Computed values

We ran DFT-r2SCAN on monoclinic Cd₅SSeTe₃ (Cm) ((001) in-plane biaxial strain of +3%) and found that its energy relative to the unstrained cell is 7.287 meV/atom and its mean in-plane stress, positive in tension is 1.265 GPa.

We ran rMGGAC on tetragonal Ga₂Al₄P₃Sb₃ (P4̄m2) ((001) plane strained biaxially by -3.6%, remaining dimensions unchanged) and found that its mean electron mass is 0.28 electron masses.

When orthorhombic indium(III) telluride (In₂Te₃) (Cmc2₁) ((001) in-plane biaxial strain of -0.5%) is calculated with PBEsol+D3, the theoretical smallest direct gap is 0.415 eV. As measured, unstrained In2Te3 (F-43m) has a smallest direct gap of 1.14 eV (298 K).

We ran DFT-r2SCAN on orthorhombic Zr₃Ni₄Ge₄ (Immm) ([100], [010] shear strain component = +4.5%) and found that its density of states within about 0.4 eV of the Fermi level is 0.407 states/eV per atom, its energy relative to the unstrained cell is 10.94 meV/atom and its shear stress is 5.203 GPa.

We ran DFT-HSE06 on Ba3GeO5 (P-43m) and found that its lattice constant a is 5.560 Å, its density is 5.456 g/cm³ and its mean distance to the nearest neighbour is 2.184 Å. Experiment gives Ba3GeO5 (tetragonal) a density of 5.79 g/cm³.

We ran N12 on monoclinic ZrSc₅Ru₈In₂ (P2/m) and found that its density of states within about 0.4 eV of the Fermi level is 0.832 states/eV per atom.

We ran HISS on tetragonal Hf₅Cd₄Al (P4/mmm) ((001) in-plane biaxial strain of +1.5%) and found that its volume is 20.7 Å³ per atom.

When hexagonal scandium iodide (ScI₃) (P6₃/m) (initial structure: P63/m) is calculated with HSE06+D3, the volume is 45.1 Å³ per atom.

When α-lithium nitride is calculated with r²SCAN+D4 (remark: without LO-TO splitting), the top optical phonon is 691 cm⁻¹.

We ran PBE0 on tetragonal Cs₂CuAuCl₂Br₄ (I4/mmm) (-3% [100] uniaxial strain, lateral dimensions fixed) and found that its theoretical smallest direct gap is 1.792 eV.

We ran r²SCAN-L on trigonal Co₂AsO₆ (P3̄1m) and found that its density of states within about 0.2 eV of the Fermi level is 0.519 states/eV per atom, its spin polarisation near the Fermi level is -78.58 % and its largest spin moment on one atom is 0.273 μB.

We ran DFT-r2SCAN on Be3Cd3SeTe5 (P3m1) and found that its elastic constant C13 is 29.64 GPa, its elastic constant C33 is 115.4 GPa, its elastic constant C44 is 16.30 GPa, its Poisson's ratio (Hill average) is 0.310, its longitudinal speed of sound in a polycrystal is 3.782 km/s and its transverse speed of sound in a polycrystal is 1.986 km/s.

When monoclinic SnPt₃S₃Se₅ (Pm) is calculated with rev-vdW-DF2, the energy of formation is -0.41 eV per atom.

When rhombohedral KBiHf₂O₆ (R3) is calculated with BEEF-vdW, the volume is 14.4 Å³ per atom.

When CdMg5S5Se (P3m1) is calculated with DFT-PBEsol, the energy of formation is -1.25 eV per atom.

When Mg2MnSe3 (Imm2) (at 4 GPa) is calculated with MS2, the net moment is 0.83 μB per atom.

When rhombohedral PbNiC₂O₆ (R3̄m) (at p = 7.5 GPa) is calculated with PBEsol+U, the largest spin moment on one atom is 1.746 μB.

When C12F8N4S2 (C2/m) is calculated with HSE06+D3(BJ), the theoretical band gap is 1.05 eV.

When monoclinic Co₂NiCu₂Al₅ (Cm) is calculated with DFT-r2SCAN, the volume is 13.0 Å³ per atom.

When a nanosheet of ordered SnSe₀.₇₅Te₀.₂₅ (under an in-plane biaxial strain of +0.75%) is calculated with DFT-HSE06 (remark: doubtful), the mean electron mass is 0.16 electron masses.

When monoclinic Sc₆Bi₂SbS₃ (C2/m) is calculated with PET-OMat-S (machine-learned potential), the volume is 21.9 Å³ per atom.

When monoclinic Ga₄NP₂As (Cm) (uniaxial [001] strain of -3%) is calculated with DFT-PBEsol, the volume is 17.9 Å³ per atom.

We ran DFT-r2SCAN on cubic WCo₇ (Fm3̄m) and found that its elastic Debye temperature is 427.4 K.

When trigonal YLuAl₂O₆ (P3̄m1) (uniaxial [11̄00] strain of -1%) is calculated with DFT-PBEsol, the volume is 11.4 Å³ per atom.